hexagonal Be1 Ge1 Hf1 [P-6m2, No. 187]
functional: GGA-PBEsol
ρ: 10.00 g/cm3
E_compound − E_competing phases: -73 meV/atom
electronic density of states at the Fermi level N(E_F): 0.09 per eV per atom

LiMoO2 [R-3m]
functional: r2SCAN+U
ρ: 5.51 g/cm3
E_compound − E_competing phases: -33 meV/atom

zinc-blende MgTe
functional: r2SCAN+rVV10
ρ: 3.78 g/cm3
E_compound − E_competing phases: -492 meV/atom
cohesive energy: 3.19 eV/atom
lab value: MgTe (phase not stated): cohesive energy 571 kJ/mol (heats of formation); MgTe (wurtzite, P63mc): density 3.85 g/cm³

AcTaO4 [Pbca]
functional: r²SCAN
ρ: 9.01 g/cm3
cohesive energy: 7.19 eV/atom

cubic As6 H2 Si5 [I-43m, No. 217]
functional: r²SCAN
ρ: 3.39 g/cm3
cohesive energy: 3.54 eV/atom

hexagonal Mo1 O3 [P6_3/mcm, No. 193]
functional: r2SCAN+U
ρ: 3.94 g/cm3
E_compound − E_competing phases: 20 meV/atom
lab value: Mo1 O3 (orthorhombic, Pnma): density 4.71 g/cm³

monoclinic Fe1 Ru1 Si3 [P2_1/c, No. 14]
functional: r²SCAN
ρ: 6.32 g/cm3
E_compound − E_competing phases: 56 meV/atom
cohesive energy: 5.39 eV/atom

Be(OH)2 [P212121]
functional: r²SCAN
ρ: 1.94 g/cm3
E_compound − E_competing phases: -5 meV/atom
cohesive energy: 4.65 eV/atom
lab value: density 1.92 g/cm³ (298 K), cohesive energy 517.98 kcal/mol (single crystal, atomization enthalpy at 298.15 K)

orthorhombic LaTiO3
functional: r²SCAN
ρ: 6.24 g/cm3
E_compound − E_competing phases: -19 meV/atom
electronic density of states at the Fermi level N(E_F): 0.10 per eV per atom

cubic In7 O8 Si2 [Fm-3m, No. 225]
functional: GGA-PBEsol
ρ: 5.95 g/cm3
E_compound − E_competing phases: 210 meV/atom
electronic density of states at the Fermi level N(E_F): 0.26 per eV per atom

rhombohedral Ba4 Bi2 Hf1 O12 Pb1 [R-3, No. 148]
functional: r²SCAN
ρ: 8.08 g/cm3
cohesive energy: 5.16 eV/atom
electronic density of states at the Fermi level N(E_F): 0.097 per eV per atom

monoclinic Al1 Ga1 S2 [C2/c, No. 15]
functional: r²SCAN
ρ: 2.75 g/cm3
E_compound − E_competing phases: 145 meV/atom
cohesive energy: 3.91 eV/atom

tetragonal Be1 Ge1 Li2 S4 [I-4, No. 82]
functional: r²SCAN
ρ: 2.53 g/cm3
E_compound − E_competing phases: -13 meV/atom
cohesive energy: 3.92 eV/atom

rhombohedral Cs3 H4 I4 Rb5 Se4 [R3m, No. 160]
functional: r2SCAN+rVV10
ρ: 3.58 g/cm3
E_compound − E_competing phases: 28 meV/atom
cohesive energy: 2.81 eV/atom

trigonal Ti3C2H [P-3m1, No. 164]
functional: r²SCAN
ρ: 4.64 g/cm3
E_compound − E_competing phases: 56 meV/atom
cohesive energy: 6.11 eV/atom
electronic density of states at the Fermi level N(E_F): 0.51 per eV per atom

trigonal Be2 Co1 Cu1 O4 [P-3m1, No. 164]
functional: r2SCAN+U
ρ: 5.11 g/cm3
E_compound − E_competing phases: 18 meV/atom

RuRh3In4 [Im-3m]
functional: r2SCAN+rVV10
ρ: 11.13 g/cm3
E_compound − E_competing phases: 1 meV/atom
cohesive energy: 4.79 eV/atom
electronic density of states at the Fermi level N(E_F): 0.16 per eV per atom

hexagonal Ag4 Ba1 Cd1 [P-6m2, No. 187]
functional: r²SCAN
ρ: 8.04 g/cm3
E_compound − E_competing phases: 8 meV/atom
cohesive energy: 2.62 eV/atom
electronic density of states at the Fermi level N(E_F): 0.38 per eV per atom

monoclinic Al3 As1 S3 [Cm, No. 8]
functional: r2SCAN+rVV10
ρ: 2.70 g/cm3
cohesive energy: 4.39 eV/atom

monoclinic Ba1 La1 O6 Sc1 Zr1 [P2_1, No. 4]
functional: r²SCAN
ρ: 6.00 g/cm3
E_compound − E_competing phases: 23 meV/atom
cohesive energy: 6.96 eV/atom

ThNi2Si2 [P4/nmm]
functional: r²SCAN
ρ: 8.63 g/cm3
E_compound − E_competing phases: -75 meV/atom
cohesive energy: 5.79 eV/atom
electronic density of states at the Fermi level N(E_F): 0.37 per eV per atom
lab value: ThNi2Si2 (ThCr2Si2 type, I4/mmm): density 8.49 g/cm³ (X-ray density, X-ray diffraction)

hexagonal Co1 Mo1 Tc6 [P-6m2, No. 187]
functional: r²SCAN
ρ: 11.06 g/cm3
cohesive energy: 5.89 eV/atom
electronic density of states at the Fermi level N(E_F): 0.961 per eV per atom

cubic Cu2 O1 [Pn-3m, No. 224]
functional: r²SCAN
ρ: 6.15 g/cm3
E_compound − E_competing phases: 36 meV/atom
lab value: density 6 g/cm³ (cubic)

orthorhombic Ni1 O4 Pd3 [Pmna, No. 53]
functional: r2SCAN+U
ρ: 7.59 g/cm3
E_compound − E_competing phases: 39 meV/atom